Relaxed structures from a DFT study of interstitial Ni at the Ga core of the 90° Shockley partial in GaP (F-43m)

They can include metastable forms and reference structures, such as a clean host or a free molecule. Learned potentials proposed many of the starting structures, and made any amorphous part.

The defect in the dipole's cell (Ga288NiP288, charge +3, net moment 1 μB), relaxed in r2SCAN:
577
Lattice="18.8726 -18.9398 0.0166 21.1277 18.9398 -0.0294 0 0 15.4207" pbc="T T T"
P 10.56 -9.869 0.014
P 17.277 -9.856 0.006
P 23.929 -9.854 0.005
Ga 19.507 -9.073 0.006
Ga 26.137 -9.065 0.001
P 19.542 -6.709 0.009
P 26.158 -6.716 0.009
Ga 28.374 -5.957 0.026
Ga 15.092 -5.902 0.006
Ga 21.771 -5.921 0.008
P 21.891 -3.556 0.007
P 28.436 -3.593 0.019
P 15.206 -3.535 0.011
Ga 17.485 -2.758 0.012
Ga 24.122 -2.758 0
P 17.796 -0.406 0.026
Ga 7.563 0.403 0.006
Ga 20.046 0.4 0
P 34.087 2.712 -0.003
P 20.335 2.753 0.007
P 13.828 2.899 0.015
Ga 16.031 3.62 0.015
Ga 22.581 3.555 0
P 22.685 5.914 0.001
P 29.435 5.854 0.03
P 16.081 5.956 0.017
Ga 11.684 6.733 -0.01
Ga 18.292 6.724 0.005
Ga 24.926 6.689 0.002
Ga 31.68 6.675 -0.006
P 11.672 9.061 -0.001
P 18.298 9.073 0.006
P 24.955 9.056 -0.005
Ga 13.884 9.823 0.033
Ga 27.19 9.838 0.002
Ga 20.509 9.861 -0.006
P 20.461 12.221 -0.014
P 27.159 12.21 -0.018
Ga 16.05 12.947 -0.006
Ga 22.673 13.004 -0.022
Ga 29.42 3.466 0.086
P 13.852 12.165 0.073
Ga 30.658 -2.892 0.225
Ga 13.461 0.602 0.218
P 31.263 -0.6 0.746
Ga 11.187 0.63 1.155
P 33.33 -0.6 1.635
P 11.736 -3.399 1.824
P 10.572 2.858 1.841
P 16.335 -16.172 1.924
Ga 18.55 -15.371 1.926
P 18.435 -13.015 1.928
P 25.058 -13.007 1.918
Ga 13.915 -12.256 1.933
Ga 20.648 -12.225 1.927
P 13.909 -9.867 1.93
P 20.616 -9.867 1.93
P 27.223 -9.852 1.927
Ga 9.439 -9.052 1.944
Ga 16.153 -9.072 1.935
Ga 22.829 -9.077 1.932
Ga 29.444 -9.127 1.936
P 29.431 -6.798 1.941
P 9.445 -6.65 1.928
P 16.191 -6.696 1.942
P 22.857 -6.72 1.933
Ga 18.44 -5.918 1.938
Ga 25.07 -5.937 1.933
Ga 11.695 -5.814 1.887
P 4.786 -3.579 1.925
P 18.562 -3.552 1.946
P 25.162 -3.577 1.927
Ga 33.75 -2.921 1.93
Ga 7.01 -2.783 1.927
Ga 20.814 -2.756 1.932
Ga 27.377 -2.824 1.94
Ga 14.1 -2.706 1.922
P 27.702 -0.466 1.869
P 6.598 -0.434 1.947
P 21.131 -0.402 1.916
Ga 4.346 0.399 1.916
Ga 23.402 0.401 1.863
Ga 37.759 0.41 1.876
P 4.104 2.759 1.912
P 17.043 2.762 1.945
P 23.698 2.752 1.916
Ga 32.842 3.428 1.926
Ga 25.981 3.514 1.92
Ga 6.284 3.588 1.871
Ga 19.267 3.555 1.938
Ga 12.759 3.692 1.927
P 32.797 5.832 1.914
P 19.363 5.913 1.934
P 26.056 5.886 1.924
P 12.77 6.01 1.935
Ga 14.996 6.729 1.943
Ga 21.585 6.707 1.929
Ga 8.363 6.759 1.873
P 21.61 9.068 1.924
P 28.334 9.051 1.932
Ga 17.196 9.848 1.935
Ga 23.835 9.85 1.921
P 17.15 12.199 1.931
P 23.796 12.214 1.91
Ga 19.347 12.999 1.916
Ga 26.02 12.997 1.91
P 19.233 15.359 1.899
Ga 21.423 16.161 1.89
P 21.121 18.526 1.876
Ga 31.629 -6.049 2.043
P 14.568 -0.376 2.023
Ga 16.8 0.406 1.983
Ga 28.313 6.658 1.961
P 14.989 9.066 1.956
P 30.494 2.649 2.065
P 31.585 -3.714 2.174
Ga 29.857 0.362 2.376
Ni 9.546 1.402 3.354
P 11.072 -0.255 3.507
P 36.603 -0.415 3.745
Ga 26.594 0.379 3.748
Ga 34.301 0.386 3.706
Ga 21.866 -15.376 3.849
Ga 12.79 -9.035 3.85
P 12.809 -6.634 3.833
P 8.297 -3.407 3.845
Ga 3.623 -2.794 3.847
Ga 10.626 -2.637 3.777
P 3.294 -0.43 3.833
P 24.384 -0.414 3.826
Ga 1.063 0.399 3.824
P 34.059 2.735 3.831
P 7.441 2.789 3.773
Ga 22.595 3.551 3.848
Ga 36.307 3.551 3.815
P 9.484 6.071 3.819
Ga 24.938 6.698 3.849
Ga 31.68 6.664 3.85
P 24.972 9.072 3.845
P 20.454 12.21 3.844
P 27.203 12.261 3.835
Ga 22.666 12.995 3.836
P 22.545 15.356 3.821
Ga 18.125 16.169 3.818
P 19.667 -16.18 3.851
P 15.073 -13.024 3.855
P 21.755 -13.025 3.854
Ga 17.305 -12.23 3.854
Ga 23.955 -12.236 3.851
P 10.559 -9.877 3.866
P 17.279 -9.865 3.857
P 23.915 -9.887 3.857
Ga 19.508 -9.079 3.857
Ga 26.114 -9.104 3.856
P 26.116 -6.769 3.861
P 19.545 -6.716 3.86
Ga 28.336 -6.086 3.868
Ga 15.077 -5.88 3.868
Ga 21.771 -5.924 3.859
Ga 8.317 -5.832 3.857
P 28.326 -3.768 3.854
P 21.887 -3.563 3.857
P 34.841 -3.617 3.874
P 15.167 -3.504 3.881
Ga 24.113 -2.771 3.851
Ga 17.466 -2.745 3.872
P 17.804 -0.395 3.927
Ga 7.522 0.421 3.901
Ga 20.073 0.4 3.873
Ga 13.438 0.469 3.896
P 27.076 2.707 3.872
P 13.75 2.81 3.853
P 20.349 2.755 3.86
Ga 15.984 3.566 3.868
Ga 9.595 3.791 3.877
P 29.428 5.849 3.915
P 16.053 5.92 3.872
P 22.696 5.915 3.851
Ga 18.272 6.7 3.861
Ga 11.712 6.783 3.865
P 11.675 9.105 3.866
P 18.289 9.055 3.859
Ga 13.9 9.821 3.892
Ga 20.5 9.85 3.852
Ga 27.212 9.87 3.852
P 13.872 12.151 3.929
Ga 16.054 12.967 3.865
Ga 29.403 3.46 3.983
Ga 30.442 -2.921 4.104
P 29.872 -0.615 4.647
P 27.797 -0.609 5.515
Ga 10.252 0.702 5.534
P 11.73 -3.413 5.75
P 33.423 -0.466 5.682
Ga 37.725 0.401 5.686
P 4.126 2.759 5.742
Ga 21.425 16.168 5.747
P 21.117 18.533 5.713
P 16.313 -16.177 5.774
Ga 18.537 -15.38 5.775
P 18.426 -13.021 5.783
P 25.074 -13.024 5.768
Ga 13.949 -12.217 5.783
Ga 20.642 -12.232 5.781
P 20.609 -9.874 5.786
P 13.925 -9.841 5.774
P 27.225 -9.841 5.787
Ga 9.438 -9.055 5.793
Ga 16.167 -9.062 5.783
Ga 22.822 -9.086 5.783
Ga 29.443 -9.103 5.814
P 29.432 -6.772 5.817
P 9.442 -6.653 5.786
P 16.202 -6.695 5.782
P 22.846 -6.731 5.788
Ga 25.059 -5.962 5.789
Ga 18.449 -5.918 5.787
Ga 11.692 -5.827 5.768
P 4.791 -3.579 5.771
P 18.571 -3.556 5.788
P 25.129 -3.611 5.787
Ga 27.339 -2.916 5.765
Ga 7.012 -2.776 5.773
Ga 20.821 -2.759 5.786
Ga 33.732 -2.83 5.786
Ga 14.061 -2.677 5.818
P 6.558 -0.425 5.815
P 21.136 -0.406 5.795
Ga 4.326 0.399 5.755
Ga 16.652 0.413 5.834
Ga 23.375 0.411 5.772
P 17.027 2.759 5.799
P 23.68 2.76 5.784
P 10.612 2.971 5.821
Ga 19.263 3.547 5.785
Ga 25.948 3.541 5.775
Ga 32.926 3.537 5.798
Ga 6.323 3.562 5.758
Ga 12.834 3.67 5.814
P 19.361 5.909 5.787
P 26.045 5.906 5.784
P 32.847 5.904 5.775
P 12.783 5.996 5.791
Ga 15.002 6.732 5.806
Ga 21.586 6.701 5.779
Ga 28.298 6.682 5.817
Ga 8.371 6.768 5.773
P 14.993 9.069 5.819
P 21.612 9.064 5.778
P 28.329 9.066 5.787
Ga 17.202 9.842 5.788
Ga 23.838 9.846 5.773
P 17.159 12.19 5.783
P 23.799 12.212 5.763
Ga 19.35 13.007 5.77
Ga 26.024 12.995 5.76
P 19.232 15.369 5.751
Ga 31.639 -6.037 5.87
P 14.315 -0.313 5.931
P 30.69 2.699 5.923
P 31.604 -3.699 5.95
Ga 31.285 0.405 6.226
P 9.777 -0.411 7.497
Ga 10.419 -2.739 7.625
P 24.537 -0.413 7.636
P 36.742 -0.423 7.646
Ga 26.846 0.383 7.585
Ga 34.536 0.372 7.563
P 19.672 -16.178 7.695
Ga 21.877 -15.378 7.691
P 15.077 -13.013 7.713
P 21.764 -13.022 7.703
Ga 17.308 -12.221 7.712
Ga 23.961 -12.215 7.693
P 10.559 -9.869 7.723
P 17.277 -9.856 7.714
P 23.933 -9.862 7.704
Ga 12.797 -9.053 7.703
Ga 19.507 -9.073 7.714
Ga 26.136 -9.061 7.715
P 12.83 -6.665 7.681
P 19.542 -6.709 7.718
P 26.157 -6.713 7.719
Ga 28.375 -5.957 7.738
Ga 8.262 -5.916 7.718
Ga 15.092 -5.901 7.709
Ga 21.772 -5.921 7.716
P 21.891 -3.556 7.716
P 28.436 -3.593 7.73
P 34.833 -3.642 7.701
P 8.181 -3.545 7.711
P 15.205 -3.533 7.705
Ga 3.651 -2.775 7.707
Ga 17.484 -2.757 7.715
Ga 24.122 -2.759 7.709
P 3.333 -0.409 7.714
P 17.791 -0.404 7.719
Ga 1.064 0.399 7.685
Ga 7.591 0.43 7.735
Ga 20.042 0.402 7.702
P 27.113 2.727 7.677
P 34.087 2.713 7.707
P 7.377 2.788 7.696
P 20.335 2.754 7.716
Ga 16.046 3.623 7.738
Ga 22.581 3.556 7.709
Ga 36.312 3.564 7.687
Ga 9.507 3.712 7.739
P 22.685 5.915 7.712
P 29.434 5.855 7.74
P 9.473 6.026 7.696
P 16.089 5.961 7.732
Ga 18.298 6.729 7.719
Ga 24.927 6.692 7.713
Ga 31.68 6.676 7.704
Ga 11.693 6.754 7.719
P 11.677 9.079 7.715
P 18.304 9.078 7.718
P 24.956 9.059 7.706
Ga 13.89 9.832 7.748
Ga 27.192 9.843 7.715
Ga 20.514 9.866 7.706
P 20.466 12.227 7.698
P 27.162 12.216 7.695
Ga 16.054 12.952 7.706
Ga 22.68 13.01 7.691
P 22.566 15.374 7.676
Ga 18.124 16.15 7.682
P 13.853 2.897 7.751
Ga 29.419 3.466 7.796
P 13.855 12.173 7.785
Ga 30.658 -2.892 7.936
Ga 13.392 0.604 7.961
P 31.262 -0.6 8.456
Ga 11.178 0.633 9.049
P 33.329 -0.599 9.345
P 11.764 -3.437 9.518
P 16.339 -16.169 9.63
Ga 18.555 -15.369 9.627
P 18.437 -13.013 9.634
P 25.054 -12.983 9.624
Ga 13.915 -12.255 9.641
Ga 20.651 -12.225 9.632
P 13.909 -9.866 9.636
P 20.616 -9.867 9.637
P 27.22 -9.837 9.643
Ga 16.153 -9.071 9.643
Ga 22.831 -9.08 9.635
P 9.449 -6.654 9.64
P 16.189 -6.695 9.647
P 22.857 -6.722 9.64
Ga 18.439 -5.918 9.646
Ga 25.069 -5.936 9.644
Ga 11.705 -5.837 9.59
P 4.817 -3.55 9.641
P 25.161 -3.577 9.638
Ga 33.749 -2.92 9.641
Ga 20.813 -2.756 9.639
Ga 14.118 -2.709 9.625
P 27.701 -0.466 9.58
P 21.129 -0.402 9.62
Ga 4.415 0.409 9.648
Ga 23.4 0.401 9.57
Ga 37.762 0.412 9.583
P 4.085 2.762 9.615
P 23.698 2.752 9.626
P 10.587 2.862 9.593
Ga 32.843 3.429 9.636
Ga 25.98 3.514 9.63
Ga 6.243 3.618 9.588
Ga 12.75 3.71 9.638
P 32.798 5.832 9.623
P 19.368 5.916 9.647
P 26.056 5.887 9.634
Ga 21.589 6.711 9.641
Ga 8.366 6.777 9.615
P 21.616 9.074 9.636
P 28.335 9.051 9.643
Ga 17.2 9.853 9.647
Ga 23.842 9.86 9.632
P 17.153 12.203 9.642
P 23.808 12.228 9.622
Ga 19.35 13.003 9.627
Ga 26.035 13.018 9.624
P 19.236 15.362 9.609
Ga 21.427 16.165 9.601
P 21.126 18.529 9.582
Ga 9.44 -9.054 9.655
Ga 29.443 -9.121 9.653
P 29.432 -6.793 9.654
P 18.56 -3.551 9.651
Ga 27.376 -2.824 9.651
Ga 7.046 -2.736 9.668
P 6.711 -0.367 9.738
P 14.598 -0.384 9.712
Ga 16.815 0.403 9.684
P 17.056 2.761 9.662
Ga 19.275 3.557 9.652
P 12.781 6.024 9.655
Ga 15.002 6.737 9.658
Ga 28.312 6.658 9.672
P 14.994 9.073 9.669
Ga 31.629 -6.046 9.756
P 30.494 2.649 9.775
P 31.585 -3.711 9.886
Ga 29.856 0.362 10.086
P 11.229 -0.353 11.257
Ga 34.301 0.387 11.415
P 12.812 -6.642 11.545
Ga 10.707 -2.678 11.487
P 3.301 -0.42 11.534
P 24.381 -0.413 11.536
P 36.601 -0.414 11.45
Ga 1.066 0.404 11.528
Ga 26.592 0.379 11.459
P 34.061 2.736 11.54
P 7.323 2.898 11.535
Ga 36.31 3.554 11.524
Ga 9.511 3.696 11.511
P 9.478 6.019 11.527
P 27.212 12.268 11.546
Ga 22.668 13 11.546
P 22.55 15.362 11.531
Ga 18.123 16.17 11.527
P 19.656 -16.177 11.559
Ga 21.851 -15.37 11.558
P 15.074 -13.022 11.564
P 21.749 -13.02 11.563
Ga 17.307 -12.228 11.562
Ga 23.946 -12.223 11.561
P 10.561 -9.88 11.576
P 17.278 -9.863 11.566
P 23.912 -9.878 11.568
Ga 19.509 -9.079 11.566
Ga 26.113 -9.098 11.572
Ga 12.792 -9.04 11.561
P 26.114 -6.765 11.574
P 19.543 -6.716 11.57
Ga 28.335 -6.083 11.581
Ga 15.079 -5.884 11.577
Ga 21.771 -5.926 11.568
Ga 8.328 -5.821 11.57
P 28.325 -3.766 11.566
P 21.885 -3.564 11.566
P 34.84 -3.618 11.584
P 15.173 -3.509 11.59
P 8.34 -3.399 11.562
Ga 3.628 -2.783 11.557
Ga 24.111 -2.77 11.562
Ga 17.47 -2.747 11.582
P 17.819 -0.398 11.632
Ga 13.495 0.419 11.618
Ga 20.082 0.399 11.582
P 27.075 2.707 11.583
P 13.752 2.781 11.55
P 20.355 2.754 11.573
Ga 15.973 3.557 11.579
Ga 22.598 3.552 11.56
P 29.429 5.848 11.625
P 16.054 5.913 11.582
P 22.699 5.917 11.562
Ga 18.271 6.698 11.572
Ga 24.94 6.701 11.56
Ga 31.681 6.662 11.56
Ga 11.686 6.77 11.576
P 11.671 9.095 11.578
P 18.29 9.053 11.57
P 24.976 9.076 11.556
Ga 13.894 9.816 11.603
Ga 20.501 9.851 11.563
Ga 27.215 9.876 11.562
P 13.87 12.148 11.64
P 20.457 12.212 11.554
Ga 16.052 12.966 11.576
Ga 7.629 0.595 11.697
Ga 29.404 3.459 11.693
Ga 30.441 -2.919 11.816
P 29.871 -0.614 12.358
Ga 10.053 0.62 12.995
P 27.796 -0.608 13.225
P 33.423 -0.466 13.391
Ga 37.72 0.401 13.391
P 10.533 2.866 13.436
P 21.108 18.532 13.411
P 16.311 -16.177 13.485
Ga 18.535 -15.378 13.488
P 18.424 -13.019 13.494
P 25.051 -12.983 13.497
Ga 13.95 -12.216 13.495
Ga 20.64 -12.23 13.494
P 20.607 -9.872 13.498
P 27.224 -9.851 13.498
P 13.925 -9.84 13.489
Ga 9.439 -9.058 13.503
Ga 16.167 -9.062 13.495
Ga 22.82 -9.084 13.497
Ga 29.438 -9.106 13.522
P 29.43 -6.775 13.527
P 9.447 -6.66 13.496
P 16.201 -6.694 13.496
P 22.844 -6.73 13.5
Ga 25.057 -5.96 13.502
Ga 18.448 -5.918 13.499
Ga 11.699 -5.841 13.488
P 4.797 -3.572 13.477
P 18.57 -3.556 13.502
P 25.127 -3.609 13.498
P 11.748 -3.439 13.483
Ga 27.338 -2.914 13.476
Ga 7.02 -2.755 13.465
Ga 20.821 -2.76 13.498
Ga 33.732 -2.83 13.496
Ga 14.074 -2.695 13.536
P 6.533 -0.411 13.5
P 21.136 -0.407 13.509
Ga 4.31 0.41 13.465
Ga 16.688 0.407 13.548
Ga 23.374 0.41 13.485
P 4.074 2.767 13.468
P 17.03 2.757 13.508
P 23.682 2.76 13.495
Ga 19.264 3.547 13.496
Ga 25.949 3.54 13.486
Ga 32.928 3.537 13.508
Ga 6.239 3.618 13.479
Ga 12.757 3.609 13.482
P 19.362 5.909 13.498
P 26.046 5.905 13.494
P 32.848 5.904 13.485
P 12.762 5.951 13.49
Ga 14.979 6.709 13.51
Ga 21.587 6.701 13.489
Ga 28.299 6.682 13.527
Ga 8.373 6.753 13.462
P 14.983 9.051 13.527
P 21.613 9.064 13.488
P 28.33 9.064 13.497
Ga 17.193 9.832 13.497
Ga 23.839 9.847 13.483
P 17.154 12.182 13.492
P 23.801 12.214 13.472
Ga 19.345 13.002 13.478
Ga 26.026 13.001 13.468
P 19.228 15.366 13.459
Ga 21.42 16.167 13.453
Ga 31.637 -6.039 13.58
P 14.377 -0.336 13.645
P 30.692 2.699 13.633
P 31.604 -3.7 13.661
Ga 31.285 0.406 13.937
P 9.739 -0.416 15.097
Ga 10.402 -2.721 15.328
P 24.537 -0.412 15.349
Ga 26.846 0.383 15.296
Ga 34.536 0.371 15.273
P 19.659 -16.178 15.416
Ga 21.86 -15.375 15.421
P 15.077 -13.014 15.425
P 21.757 -13.019 15.421
Ga 17.307 -12.222 15.425
Ga 23.951 -12.203 15.421
Ga 12.797 -9.052 15.421
P 12.829 -6.663 15.407
Ga 8.259 -5.923 15.421
P 8.173 -3.556 15.406
P 34.832 -3.646 15.41
Ga 3.639 -2.783 15.408
P 3.292 -0.419 15.405
P 36.743 -0.424 15.355
Ga 1.037 0.398 15.389
P 27.114 2.727 15.388
P 7.335 2.765 15.375
Ga 36.312 3.563 15.4
Ga 9.464 3.661 15.361
P 9.47 5.986 15.385
P 22.556 15.368 15.382
Ga 18.122 16.148 15.392
